Simulation summary

Calculations on potassium orthovanadate (No. 121) ((001)-plane biaxial strain: +2%, cell clamped out of plane) with DFT (PBEsol) yield a minimum optical phonon frequency ω_min at the Γ point (imaginary modes negative) of 76.82 cm⁻¹, an average ε∞ of 2.573, a n_avg (long-wavelength limit, mean over directions) of 1.604 and a birefringence n∥ − n⊥ relative to the optic axis of -0.002. With DFT (PBEsol), we obtain for Ba2LuPO6 (Fm-3m) (+0.8% biaxial strain in the (001) plane) a minimum optical phonon frequency ω_min at the Γ point (imaginary modes negative) of 132.7 cm⁻¹, an average ε∞ of 4.540, a n_avg (long-wavelength limit, mean over directions) of 2.131 and a birefringence n∥ − n⊥ relative to the optic axis of -0.002. Calculations on ordered In₀.₅GaAl₀.₅NAs (No. 6) (under an applied pressure of 4 GPa) with DFT (r2SCAN) yield a minimum optical phonon frequency ω_min at the Γ point (imaginary modes negative) of 52.71 cm⁻¹. With HSEsol, we obtain for intermetallic LaAu₂Sn₂ (No. 139) (keeping the LaAu₂Ge₂ lattice) a minimum optical phonon frequency ω_min at the Γ point (imaginary modes negative) of -49.11 cm⁻¹. With DFT (PBEsol), we obtain for C₂Ge₂SnV₃ (No. 25) a minimum optical phonon frequency ω_min at the Γ point (imaginary modes negative) of -45.66 cm⁻¹. Calculations on Cd₄Hg₂S₃Se₃ (No. 156) with DFT (r2SCAN) yield a minimum optical phonon frequency ω_min at the Γ point (imaginary modes negative) of 17.45 cm⁻¹. Calculations on Heusler Co₂MnSb (No. 225) with DFT (r2SCAN) yield a minimum optical phonon frequency ω_min at the Γ point (imaginary modes negative) of 198.8 cm⁻¹. Calculations on cubic titanium disulfide (No. 227) (shear strain of +4.5% between the [110] and [001] directions) with PET-OMat-S (machine-learned potential) yield a minimum optical phonon frequency ω_min at the Γ point (imaginary modes negative) of -82.05 cm⁻¹.